| crystal | case | method | remark | result |
|---|---|---|---|---|
| bilayer HfS₂ (parallel, AbC BcA stacking) | stacking notation starts at the bottom, capitals mark anions | r2SCAN+rVV10 | - | vertical distance between the nearest atomic planes of adjacent layers 3.158 Å; rigid-layer shear mode frequency 10.7 cm⁻¹; layer-breathing mode (LBM) frequency for rigid layers 29.8 cm⁻¹ |
| a bilayer of α-In2Se3 (fourfold side up) on α-In2Se3 (fourfold side down) in AbBcA BaCcB stacking | at +2% biaxial strain, sites lettered from the bottom, anions in capitals | rev-vdW-DF2 | not checked against measurements; sensitive to the choice of valence shells | vertical distance between the nearest atomic planes of adjacent layers 2.874 Å |
| 3R-stacked bilayer WSe₂ (AbA BcB) | +4% in-plane biaxial strain, sites labeled bottom to top, uppercase for anions and lowercase for cations | optB86b-vdW | not checked against measurements; sensitive to the choice of valence shells | vertical distance between the nearest atomic planes of adjacent layers 3.129 Å |
| a bilayer of WSSe (Se-W-S from the bottom) on MoSe2 in AbA BcB stacking | sites lettered from the bottom, anions in capitals, strained to a common lattice | r2SCAN+rVV10 | not checked against measurements | vertical distance between the nearest atomic planes of adjacent layers 3.305 Å; dipole potential step (upper vacuum relative to lower vacuum) -713.1 mV; rigid-layer shear mode frequency 15.0 cm⁻¹; layer-breathing mode (LBM) frequency for rigid layers 27.0 cm⁻¹; Δne transferred from the lower to the upper layer 0.21 ×10¹² cm⁻² |
| a parallel bilayer of MoS2 in AbA BcB stacking | at +4% biaxial strain, sites lettered from the bottom, anions in capitals | r2SCAN+rVV10 | not checked against measurements | vertical distance between the nearest atomic planes of adjacent layers 3.047 Å; dipole potential step (upper vacuum relative to lower vacuum) -66.1 mV; rigid-layer shear mode frequency 22.1 cm⁻¹; layer-breathing mode (LBM) frequency for rigid layers 37.0 cm⁻¹; energy splitting of the two highest occupied bands at K 70 meV; electrostatic potential offset Δφ of the upper layer relative to the lower (averaged over atomic positions) -65.3 mV |
| an antiparallel bilayer of SnSe2 in AbC AcB stacking | at -4% biaxial strain, sites lettered from the bottom, anions in capitals | rev-vdW-DF2 | not checked against measurements; sensitive to the choice of valence shells | vertical distance between the nearest atomic planes of adjacent layers 3.032 Å |
| 3R-stacked bilayer WS₂ (AbA BcB) | -1% in-plane biaxial strain, sites labeled bottom to top, uppercase for anions and lowercase for cations | rev-vdW-DF2 | not checked against measurements; sensitive to the choice of valence shells | vertical distance between the nearest atomic planes of adjacent layers 3.064 Å |
| bilayer of H-WSTe (Te-W-S from the bottom) on MoSe2 in AbA BcB stacking | stacking written from the bottom layer up, anion sites capitalized, lattice mismatch fully accommodated by strain | rev-vdW-DF2 | not checked against measurements; sensitive to the choice of valence shells | vertical distance between the nearest atomic planes of adjacent layers 3.391 Å |